Simulation summary

formula  space group  case  theory  remark  frequency below which phonons carry 50% of the heat [THz]  phonon mean-free-path threshold below which 50% of heat conduction occurs [nm]
3C-silicon carbide  F-43m, no. 216  In substituting for Si, charge state -1, free-carrier scattering neglected, defect concentration 1 × 10²⁰ cm⁻³, T = 300 K, RTA  PBEsol (partly with r2SCAN force constants) + T-matrix and Boltzmann transport  the same calculation in r2SCAN missed its lab check on dopants that give free carriers; the defect's scattering is probably a little low; may not be converged in the phonon mesh; from a small supercell, whose images affect the defect strongly  3.0  290
wurtzite aluminum nitride  -  Au substituting for Al, within the relaxation time approximation at 300 K, 1 × 10^20 defects per cm^3, each with charge +1 and 3 unpaired electrons, no scattering by free carriers  PBEsol (partly with r2SCAN force constants) + T-matrix and Boltzmann transport  the same calculation in r2SCAN missed its lab check on dopants that give free carriers; the defect's scattering is probably a little low; leaves out scattering by the defect's spin or reorientation; from a small supercell, whose images affect the defect strongly  6.4  66